Task: estimate the r2SCAN+rVV10 result for initially bare rutile SnO2(110), after replacing 2.3 O per nm² by 2 Cl each (1.29 nm² cell) (remark: sensitive to the slab's thickness).
Answer: shift of the vacuum level from the unmodified surface (against the potential deep in the slab) 0.36 eV

Q: What does optB88-vdW//r2SCAN+rVV10 give for the reaction [C6H5N]H* + SiH3(NiPr2) → [C6H5N]SiH3* + HNiPr2 (SiH3(NiPr2) = (diisopropylamino)silane) at a full inhibitor layer of aniline (bound by aniline → C6H6N* + ½ H2; 5.4 per nm²), less one molecule per cell, on bare Cu(111) surface (A = 1.48 nm² per cell) (remark: not checked against measurements; other bonds change too)?
A: The reaction energy (from the separated reactants to the adsorbed products) is 0.94 eV and the reaction energy (from the separated reactants to the separated products) is 1.57 eV.

Q: What does DFT-PBEsol give for Sn on Si's site in MnP-type NiSi [Pnma] (remark: not checked against measurements)?
A: The relaxation volume is 9.4 Å³, the slope of the formation energy with tensile biaxial strain in the (001) plane is -124 meV/% and the slope of the formation energy with tensile strain under uniaxial stress along [100] is -42 meV/%.

Q: What does BEEF-vdW on rescaled rev-vdW-DF2 geometries give for Al in place of one Mo atom 4.4 Å below the Mo(110) surface (remark: the same calculation in rev-vdW-DF2 missed its lab check on pure metals)?
A: The substitution energy (Al taken from solid Al, Mo returned to solid Mo) is -0.59 eV.

Task: estimate the transition-state theory on PBE0-D3(BJ) result for the gas-phase reaction Ti(C5Me5)(OMe)3 + NH3 → Ti(NH2)(OMe)3 + C5Me5H (remark: not checked against measurements; the barrier from the reactants' complex may be much higher).
Answer: log10 of the rate per molecule in s⁻¹ under 100 Pa of the co-reactant (200 °C) -12.4, log10 of the rate per molecule in s⁻¹ under 100 Pa of the co-reactant (300 °C) -9.8 and log10 of the rate per molecule in s⁻¹ under 100 Pa of the co-reactant (400 °C) -8.0

Task: estimate the transition-state theory on HSE06-D3(BJ)//r2SCAN+rVV10 result for the reaction O-H* + LaCp3 → O-La(C5H5)2* + CpH (LaCp3 = tris(cyclopentadienyl)lanthanum) on amorphous SiO2 with 4.1 OH per 100 Å² of surface (cell footprint 1.45 nm², gas pressure set to 10 Pa) (remark: r2SCAN+rVV10 missed its lab check on sticking probabilities; one patch of a glass that a learned potential made; the slab has a lower form).
Answer: log10 of the net rate per site in s⁻¹, ignoring competing reactions (150 °C) 4.0, log10 of the net rate per site in s⁻¹, ignoring competing reactions (250 °C) 4.1, log10 of the net rate per site in s⁻¹, ignoring competing reactions (350 °C) 4.0 and log10 of the net rate per site in s⁻¹, ignoring competing reactions (450 °C) 3.8

Q: What does ωB97M-V//ωB97X-D3(BJ) give for the gas-phase dissociation GeCl3(O2CH)⁻ → GeCl2(O2CH) + Cl⁻ (remark: not checked against measurements)?
A: The dissociation energy at 0 K is 2.14 eV.

Q: What does DFT-r2SCAN give for an O atom (neighbours Ga at 1.84 Å (which has 4 O), Zn at 1.95 Å (4 O), In at 2.09 Å (5 O); 2.58 Å from the defect) at an O vacancy holding one H (charge +1; as H on metal; the missing O was bonded to 1 In, 1 Ga and 1 Zn; nearest metals Zn at 2.0 Å, Ga at 2.0 Å, In at 2.5 Å, Ga at 2.7 Å and Ga at 3.1 Å) in am-InGaZnO4 (remark: not checked against measurements; a learned potential made the glass; without the cell's charged background, about 0.2 eV higher per unit of positive charge; with the core hole its sign may differ)?
A: The initial-state O 1s binding-energy shift (relative to its element's mean in the defect-free film) is 0.44 eV and the initial-state O 1s binding-energy shift (relative to the same atom without the defect) is -0.31 eV.

Q: What does DD-r2SCAN give for Mn on Si's site in diamond cubic Si [Fd-3m] (in its lowest form at each charge)?
A: The isotropic principal value of the elastic dipole (positive if it expands the crystal) (charge -2, Fermi level at the valence band top) is 3.7 eV.

Q: What does rev-vdW-DF2//r2SCAN+rVV10 give for H2 adsorbed on amorphous Al2O3 with 7.2 OH per nm², carrying the product of MoF6 → MoF5* + F* (with one of the surface's O pulled off it and onto the Mo in the product's settled form, so that the unit has no bond to the surface) (A = 1.11 nm² per cell) (remark: not checked against measurements; one patch of a glass that a learned potential made; the precursor's own reaction is doubtful; the slab has a lower form)?
A: The molecular adsorption energy (negative if bound) is -0.09 eV.

Task: estimate the CCSD(T)//ωB97X-D3(BJ) result for dissociative attachment (e + SnI → Sn⁻ + I, gas phase) (remark: not checked against measurements).
Answer: thermochemical threshold energy at 0 K 1.43 eV

Q: What does ωB97X-D3(BJ) give for the product complex of the gas-phase ligand exchange Sn(N(CH3)2)4 + AlH3 → SnH(N(CH3)2)3 + AlH2(N(CH3)2) (calculated as a singlet)?
A: The Sn-N distance (bond that the reaction breaks) is 2.38 Å, the Sn-N Mayer bond order (bond that the reaction breaks) is 0.37, the Al-H distance (bond that the reaction breaks) is 4.02 Å, the Al-H Mayer bond order (bond that the reaction breaks) is 0.00, the Sn-H distance (bond that the reaction forms) is 1.71 Å and the Sn-H Mayer bond order (bond that the reaction forms) is 0.95.

Task: estimate the TASK result for O-deficient site (V_O) with added N close to the a-Al2O3/a-InGa3Zn2O8 interface (within non-crystalline InGa3Zn2O8, 2.6 Å from interface no. 1) (remark: one site in one model; the same calculation in HSE06 missed its lab check).
Answer: transition level above valence band of amorphous InGa3Zn2O8 (+1/-1) 1.31 eV

Q: What does CCSD(T)//ωB97X-D3(BJ) give for gaseous TiEtCl2 (name: dichloro(ethyl)titanium) (remark: not checked against measurements)?
A: The vertical ionization energy is 7.73 eV, the adiabatic ionization energy is 7.51 eV, the vertical electron affinity is 0.78 eV, the adiabatic electron affinity (the anion is rearranged) is 1.33 eV and the anion vertical detachment energy (the anion is rearranged) is 1.83 eV.

Q: What does DFT-HSE06 give for wz-Al0.67Sc0.33N:Zn,Si with 2.08% Zn and 2.08% Si as percentages of all cation sites (σ = 0, single SQS configuration, Al30Sc16SiZnN48) (remark: the same calculation in r2SCAN+rVV10 missed its lab check)?
A: The electromechanical coupling kt² is 21.1 %.

Task: estimate the r2SCAN+rVV10 result for polar o-HfO2 with 6.25% of the cations replaced by Ce ((111)-oriented film at +1% epitaxial strain, biaxial, one Hf30Ce2O64 special quasirandom structure, uniform switching through the Pbcm phase, oxygen ions passing through the cation planes) (remark: this method missed its lab check; real films switch at far lower fields).
Answer: intrinsic coercive field from the path's steepest slope (forward) 17.3 MV/cm and intrinsic coercive field from the path's steepest slope (backward) 17.5 MV/cm